Simulation summary

Formula	System	Theory	Remark	N 1s binding energy (referenced to the vacuum level of the adsorbate-free surface, calibrated to one measured line) [eV]	E_B(N 1s) − E_B(substrate N 1s) [eV]
bare (0001) β-Si₃N₄	N atom (bonded to 2 C and Sn, and to Si of the surface; one of 2 alike) of intact adsorbed Sn(NMe2)4, coverage 0.67 × 10¹⁴ cm⁻²	HSE06 ΔSCF on r²SCAN+rVV10 geometries	its lab check passed, but had no case like this; the surface is metastable, as it has a lower form	405.09	2.43